r²SCAN gives trigonal Pt$_2$Ga$_3$ (P-3m1, #164) a D$_{calc}$ of 12.15 g/cm3, a formation energy ΔE$_{cp}$ relative to the most competing phases of 21 meV/atom, an atomisation energy per atom of 4.60 eV/atom and a N(E$_F$) of 0.25 per eV per atom.

r²SCAN gives cubic TlCu$_3$S$_3$ (Pm-3n, #223) a D$_{calc}$ of 6.11 g/cm3, a formation energy ΔE$_{cp}$ relative to the most competing phases of 4 meV/atom, an atomisation energy per atom of 3.56 eV/atom and a N(E$_F$) of 0.64 per eV per atom.

r²SCAN predicts that orthorhombic KCdAsO$_4$ (Pnma, #62) has a D$_{calc}$ of 4.77 g/cm3, a formation energy ΔE$_{cp}$ relative to the most competing phases of 7 meV/atom and an atomisation energy per atom of 3.91 eV/atom.

r2SCAN+rVV10 gives orthorhombic Sc$_4$TeS$_2$ (Cmcm, #63) a D$_{calc}$ of 4.37 g/cm3, a formation energy ΔE$_{cp}$ relative to the most competing phases of 26 meV/atom, an atomisation energy per atom of 5.26 eV/atom and a N(E$_F$) of 0.58 per eV per atom.

r²SCAN gives tetragonal NaAg$_7$Al$_8$S$_{16}$ (I-4, #82) (NSP calculation) a D$_{calc}$ of 3.66 g/cm3 and an atomisation energy per atom of 4.00 eV/atom.

r2SCAN+rVV10 predicts that triclinic Al$_{11}$O$_{15}$N (P1, #1) has a D$_{calc}$ of 3.71 g/cm3, a formation energy ΔE$_{cp}$ relative to the most competing phases of 60 meV/atom and an atomisation energy per atom of 6.47 eV/atom.

r²SCAN predicts that tetragonal TaCuAl$_2$ (P4/mmm, #123) has a D$_{calc}$ of 8.44 g/cm3, an atomisation energy per atom of 5.05 eV/atom and a N(E$_F$) of 0.244 per eV per atom.

r²SCAN predicts that tetragonal Nb$_8$Rh$_{23}$Bi (P4/mmm, #123) has a D$_{calc}$ of 11.67 g/cm3, a formation energy ΔE$_{cp}$ relative to the most competing phases of 40 meV/atom, an atomisation energy per atom of 6.11 eV/atom and a N(E$_F$) of 0.45 per eV per atom.